* amorphous SiO2 with a surface OH density of 4.1 nm⁻², reaction O-H* + SiMe(NMe2)3 → O-SiMe(NMe2)2* + HNMe2 (first ligand exchange), cell area 1.45 nm²: transition-state theory on r²SCAN+rVV10 (remark: this method missed its lab check on barriers; one patch of a glass that a learned potential made) log10(kf/s⁻¹) at 100 °C starting from the adsorbed pre-reaction complex 0.3, log10(kf/s⁻¹) at 200 °C starting from the adsorbed pre-reaction complex 3.0, log10(kf/s⁻¹) at 300 °C starting from the adsorbed pre-reaction complex 4.7, log10(kf/s⁻¹) at 400 °C starting from the adsorbed pre-reaction complex 5.9